Formula, Symmetry, System, Functional, Result
InCu6Pt, #187, at 2.5 GPa, MACE-MPA-0 (machine-learned potential), volume 13.4 Å³/atom
In4Ga2Te3Se3, P3m1, "+2.4% biaxial strain in the (0001) plane, other dimensions held", r2SCAN+D3(BJ), "energy relative to the unstrained cell 9.277 meV/atom; mean in-plane stress, positive in tension 1.971 GPa"